Crystal	Symmetry	Case	Theory	Remark	Result
reaction MoH2Cp2* → MoH2(cyclo[CCHCHCHCH])(Cp)* + H* on Mo(321) precovered with 1.8 (Cp) per nm²	-	periodic surface cell of 1.67 square nanometres	optB88-vdW//rev-vdW-DF2	the same calculation in rev-vdW-DF2 missed its lab check on clean surfaces' barriers; an adsorbate's ring lies on the surface, and has nearly left its metal; an adsorbed state may be short-lived; it may split as it lands	activation barrier relative to the adsorbed reactant 0.69 eV
amorphous InGaZnO4 (cooled at 3 K/ps)	-	17 O atoms (those within 4 Å of the defect) at an O vacancy with one H 2.3 Å away (charge -1; as H on metal; the missing O was bonded to 2 In and 1 Ga; the metals nearest to the vacant site are Ga at 1.4 Å, In at 1.8 Å, In at 2.2 Å, Ga at 3.3 Å and Zn at 3.5 Å)	r²SCAN	not checked against measurements; a learned potential made the glass; metals trap two of the electrons, and in HSE06 such forms are almost never as stable as charge +1; without the cell's charged background, about 0.2 eV higher per unit of positive charge	initial-state contribution to the mean oxygen 1s binding-energy shift from the same atoms in the absence of the defect -0.13 eV
CCCHCO on the (100) surface of rhodium	-	-	RPBE//rev-vdW-DF2	the same calculation in rev-vdW-DF2 missed its lab check	formation energy (gas-phase references: CH4, H2O, H2) 6.35 eV
bare Cu(111)	-	C atom (in C10H10La; bonded to H, 2 C and La; one of 10 alike) of reacted LaCp3 (split into C10H10La (on Cu) and C5H5 (on Cu)), coverage 1.14 per nm²	RPBE ΔSCF on r²SCAN+rVV10 geometries	its lab check passed, but had no case like this; other products may be lower; a charge-transfer final state, so the main line may lie higher	EB(C 1s) (EF = 0, calibrated to one experimental line) 284.60 eV
zinc blende ZnTe	-	carbon substitutional on zinc, electrically neutral	r²SCAN + T-matrix and Boltzmann transport	this method missed its lab check	kL (300 K, defect conc. 1e17 cm⁻³) 18.1 W/(m K); 300 K lattice thermal conductivity at a defect density of 1E18 cm-3 17.9 W/(m K); lattice heat conductivity for 1 × 10¹⁹ defects per cubic centimeter at room temperature 16.4 W/(m K); phonon thermal conductivity at room temperature and a defect density of 1 × 10²⁰ cm⁻³ 10.3 W/(m K); phonon thermal conductivity at room temperature and a defect density of 1 × 10²¹ cm⁻³ 3.68 W/(m K)
SiH(GeH3)2-H cluster modelling SiGe, with its Si-H bond oxidized by H2O2 + F⁻ in aqueous solution	-	3 additional explicit water molecules, 1 M preassociated etchant, stepwise oxidation	LC-ωPBE-D3(BJ)/SMD//B3LYP-D4	this method missed its lab check; the change with temperature is unreliable	decadic logarithm of the Eyring–Polanyi rate per bond in s⁻¹ at 80 °C with the pre-formed etchant complex at 1 mol dm⁻³ -11.4
α-cristobalite SiO2(101) with 4.9 F per nm² and adsorbed CF4	-	0.61 intact molecules per nm²	RPBE-D3//r²SCAN+rVV10	not checked against measurements	adsorption energy (negative if bound) -0.12 eV
grain-boundary Ga in fcc Al, S11 (113)[1-10] symmetric tilt boundary	-	on the Al site under the strongest compression, 1 solute/0.93 nm²	r²SCAN	this method missed its lab check	segregation energy relative to a substitutional site in bulk Al (negative = favorable segregation) 0.01 eV
bare m-ZrO2(001) surface	-	ordered monolayer of the phosphonic acid C6H7O3P (R-PO(OH)2 → RPO3H* + H*, R = phenyl, H* on a surface anion), molecular coverage 2.48 nm⁻², 2 per periodic cell	r²SCAN+rVV10 on rev-vdW-DF2 geometries	this kind of calculation missed its lab check; such changes were mostly too negative; the surface may rebuild to a lower form; protons moved, so the layer isn't quite the equation's product; includes a rearrangement of the surface	work function change upon coating (vacuum level shift, no band bending) -1.99 eV
SiH3 adsorbed on Ni-terminated δ-Ni2Si(100) (axes b < a < c) precovered with 22.9 Ni per nm²	-	periodic surface cell of 1.05 square nanometres	r²SCAN+rVV10//rev-vdW-DF2	the same calculation in rev-vdW-DF2 missed its lab check on clean surfaces; may include the slab's own magnetism	E_f (vs. SiH4(g), H2(g)) -2.34 eV; adsorption energy difference from the bare surface (positive if weaker) -0.15 eV
a-InZnO (In:Zn = 1:2)	-	O atom (of a hydroxyl; neighbours Zn at 2.05 Å (which has 4 O), Zn at 2.12 Å (4 O), In at 2.25 Å (6 O); H at 0.971 Å; 0.97 Å from the defect) at interstitial H (charge +1; as a hydroxyl; nearest metals Zn at 2.4 Å, Zn at 2.5 Å, In at 2.7 Å, In at 2.7 Å and Zn at 3.0 Å), spectrum broadened by 1 eV, photon energies calibrated using the experimental ZnO peak	LAK with a full core hole on r²SCAN geometries	such values missed their lab check; a learned potential made the glass	O K-edge absorption onset at a cross section of 0.25 Mb 533.70 eV; center of mass of the O K-edge XAS spectrum between 528 and 548 eV 539.14 eV; position of the 1st of 3 absorption peaks at the O K edge 536.3 eV; photon energy of O K-edge absorption peak 2 of 3 539.9 eV; energy of the 3rd of 3 peaks in the O K-edge XAS spectrum 543.8 eV
C_N in the TiN(001)–m-HfO2(010)–TiN(001) capacitor stack with 7.5 surplus O per nm²	-	electrode termination layer at interface 1, number of Ti neighbours = 5, sheet density 9.4×10¹³/cm²	HSE06	one site in one model; not checked against measurements	defect formation energy at the Fermi energy of the electrode relative to graphite and N2 molecules 2.28 eV
WC	P-6m2	WC-type structure, in biaxial tension in (0001), equal strains in the plane, free along its normal	r²SCAN	past the first instability in r2SCAN	lowest phonon frequency at 16% biaxial strain (small-supercell wavevectors, translational modes excluded, negative if imaginary) -5.17 THz
TaI5* + H* → TaI4* + HI* on Al-terminated Al3Ta(110) with a H precoverage of 17.2 per nm²	-	periodic surface cell of 1.4 square nanometres	harmonic transition-state theory on RPBE//rev-vdW-DF2	the surface itself rearranges; it may split as it lands; the barrier may be too high, as the path starts above the reactants' lowest state; the layer rearranges into a higher form than its reference, and a lower one may exist; the search may have missed a lower arrangement of the layer; may include a further rebuilding of the surface; the path's real top is probably higher; only an estimate, as no saddle converged; may be too fast, as any rise to the separated fragments isn't counted	log₁₀(k1/s⁻¹), forward step, per site with θ = 1 for each adsorbed reactant, T = 200 °C -21.1; log₁₀(k1/s⁻¹), forward step, per site with θ = 1 for each adsorbed reactant, T = 300 °C -15.1; log₁₀(k1/s⁻¹), forward step, per site with θ = 1 for each adsorbed reactant, T = 400 °C -10.8
product complex of the gas-phase reaction Al(CH3CH(CH3)O)(CH3)2 + Si(NH2)(OSiH3)3 → Al(CH3CH(CH3)O)(CH3)(NH2) + Si(CH3)(OSiH3)3	-	singlet; second reactant: a molecular model of an amino group on oxide; surface modeled: silicon oxynitride	PW6B95-D3(BJ)//ωB97X-D3(BJ)	not checked against measurements	enthalpy relative to the separated reactants at 298 K -132.7 kJ/mol
Si dangling bond (backed by two Si and one Ge) with added H near the interface of nitrided SiO2 on Si0.75Ge0.25(110) strained to Si	-	0.7 Å from interface 1 on the Si0.75Ge0.25 side	HSE06	one site in one model; a lower structure may be missing; this method missed its lab check	passivation reaction energy Er (products minus reactants) using H2 molecules as the reference, with the Fermi level halfway between the Si0.75Ge0.25 band edges -1.16 eV
aqueous conversion of [Fe(C6H5O7)(OH)(H2O)2]²⁻ (octahedral, quintet, ligand bound by 1 alcohol OH and 2 carboxyl O, protonated at coordinated alcohol O) to [Fe(C6H5O7)(OH)(H2O)3]²⁻ (octahedral, quintet, ligand bound by 1 alcohol OH and 1 carboxyl O, protonated at coordinated alcohol O)	-	balanced by liquid water; ligand, in any protonation state: citrate	PBE0-D3(BJ)/SMD//B3LYP-D4 with no outer waters	not checked against measurements	Gibbs energy change under standard-state conditions at 25 °C 27.7 kJ/mol
elementary step Al(Me-amd)(C2H5)* → Al(C2H5)* + Me-amd* on the Al-terminated Ni2Al3(10-11) surface	-	Me-amd: N,N'-dimethylacetamidinate	rev-vdW-DF2	this method missed its lab check; DFT didn't follow the whole path	activation barrier relative to the adsorbed reactant 1.00 eV
H/Ru(0001) (1 ML, fcc hollow)	-	C atom (bonded to 2 H, N and C) of intact adsorbed (3-aminopropyl)triethoxysilane, adsorbed at an areal density of 0.63/nm²	r²SCAN on r²SCAN+rVV10 geometries	at best metastable, as a reacted form is lower	net Bader charge of the carbon atom in the ground state 0.34 e; QTAIM charge of C in the presence of the core hole, including the hole's charge -0.76 e; adsorbate Bader electron gain in the core-hole state (overstates charge transfer) 0.32
a-GaZnO (Ga:Zn = 1:1)	-	Zn atom (bonded to 4 O; 3.81 Å from the defect) at interstitial H (charge +1; as a hydroxyl; nearest metals Zn at 2.5 Å, Ga at 2.5 Å, Zn at 2.5 Å, Zn at 2.6 Å and Ga at 2.8 Å)	LAK on r²SCAN geometries	such values missed their lab check; a learned potential made the glass; includes a lasting rearrangement of the glass	C_Q (e²qQ/h) of ⁶⁷Zn 16.7 MHz
single Ca atom inserted into an amorphous SiCN:H network with 21 at.% H	-	q = +2, midgap Fermi level, mean over the most stable site in each supercell	PBEsol on r²SCAN geometries	not checked against measurements; the glass is a bond-switching model; the guest binds to a flaw of the glass in some cells; the glass settled further in some cells; this method may prefer other sites	solution energy relative to bulk Ca -1.59 eV; incorporation energy relative to an isolated Ca atom -3.70 eV
an As dangling bond (backed by two Ga and one In) with added OH near the interface of Al2O3 on In0.5Ga0.5As(110)	-	0.6 Å into the In0.5Ga0.5As from interface 1, the upper (110) face of In0.5Ga0.5As against Al2O3	HISS	one site in one model; shallow levels aren't counted; a lower structure may be missing; the passivant doesn't stay bonded at the defect; the defect moves or rebonds away from this site; its depth differs with its charge	stable charge state q at EF = EV (In0.5Ga0.5As) -1 e; q (EF at In0.5Ga0.5As CBM) -2 e
CHC(O)CHC(O)O on the (111) surface of platinum	-	-	r²SCAN+rVV10//rev-vdW-DF2	the same calculation in rev-vdW-DF2 missed its lab check	formation energy (gas-phase references: CH4, H2O, H2) 6.78 eV
diamond cubic silicon	-	substitutional tellurium dopant paired with a substitutional bismuth dopant, net charge +1 e	r²SCAN	such values missed their lab check; one k-point can split like atoms by about 0.3 eV; the frozen core may make Si's shifts 10 to 20% too large	initial-state chemical shift of the Si 2p binding energy with respect to the defect-free host, averaged over 3 atoms located 4.8 Å from the center of the defect 0.31 eV
clean monoclinic HfO2(001) surface	-	C atom (bonded to 3 H and C; one of 2 alike) of intact adsorbed AlMe2(OiPr), adsorbed at an areal density of 0.95/nm²	r²SCAN+rVV10	the surface is metastable, as it has a lower form; at best metastable, as a reacted form is lower; a bond of the surface opens	d_C-H 1.09 angstrom; d_C-C 1.51 angstrom; height along the surface normal, measured from the adsorbate-free slab's topmost heavy atom 2.9 angstrom
beryllium oxide (BeO)	P6_3mc, No. 186	wurtzite phase, under uniaxial tensile stress in the [2-1-10] direction	r²SCAN	past the first instability in r2SCAN	lateral strain in the [0001] direction at 22.5% elongation -3.6 %; lateral strain in the [0001] direction at 25% elongation -4.0 %; lateral strain in the [0001] direction at 27.5% elongation -4.3 %; lateral strain in the [0001] direction at 30% elongation -4.7 %; lateral strain in the [0001] direction at 32.5% elongation -5.1 %
interstitial hydrogen close to the interface between HfO2 and GaN(0001)	-	z = 0.1 Å into the GaN from interface 2, GaN N face (000-1) against HfO2, coordination 1 N (q = +1) and 3 Hf (q = -1)	HSE06	one site in one model; includes a wider rearrangement of the stack; not converged with the cell's size; this method missed its lab check	+1/-1 trap level above the GaN valence band edge 2.43 eV; E_CBM(GaN) − ε(+1/-1) 0.78 eV; E(+1/-1) − EV, with EV of amorphous HfO2 3.12 eV; trap level (+1/-1) below EC of a-HfO2 2.44 eV
bare (010) surface of NiSi (space group Pnma, b < a and b < c)	-	surface Ni atom (bonded to 4 Si, and to Zr of the adsorbate; 0.1 Å below the adsorbate-free surface's top heavy atom) beside intact adsorbed Zr(NEtMe)4, adsorbed at an areal density of 0.44/nm²	PBEsol ΔSCF on r²SCAN+rVV10 geometries	its lab check passed, but had no case like this; the thin slab distorts; the surface is metastable, as it has a lower form; partly dissociated, with a bond stretched by over 18%	EB(Ni 2p3/2) − EB(substrate Ni 2p3/2) -0.62 eV
interfacial diffusion of Mo along the Ti-terminated Rh(111)–TiN(111) coincidence boundary	-	surface cell ratio 16:13, misorientation 13.9°, ε1 = -0.4% and ε2 = -0.4% in TiN	r²SCAN	this method missed its lab check; an idealized interface; metastable, as the host can rebuild around the defect	Arrhenius activation energy for diffusion along [-101], including any point-defect formation term 3.57 eV; Arrhenius activation energy for diffusion along [1-21], including any point-defect formation term 3.57 eV; activation energy in the easiest direction minus the bulk value -0.36 eV; activation energy in the easiest direction minus the bulk value, plus the segregation energy -0.14 eV
rhombohedral yttrium oxyfluoride	R-3m, No. 166	cadmium substitutional on yttrium	r²SCAN	-	shortest Cd–O bond length, q = -4 2.51 angstrom; Cd displacement from the ideal lattice site, charge state -4 0.58 angstrom
reaction between HF and Sc(OH)2(NHScCl2(H2O))(H2O) in water yielding Sc(OH)2(NH2)(H2O) and ScFCl2(H2O)	-	undissociated species, c = 1 mol/L, pure H2O as implicit solvent only	LC-ωPBE-D3(BJ)/SMD//B3LYP-D4	checked against only a few measurements; the continuum hydrates HF too weakly	ΔrG(25 °C) -101.5 kJ/mol
zinc-blende ZnS	F-43m	interstitial Si, in the lowest form on its migration path	HSE06	a rival form or path lies close; not checked against measurements	minimum principal component of the elastic dipole tensor for q = 0 (positive = expansive) 11.5 eV; second-largest principal component of the elastic dipole tensor for charge state 0 (positive if the defect expands the lattice) 13.6 eV; maximum eigenvalue of the elastic dipole tensor Pij for q = 0 (positive = expansive) 15.3 eV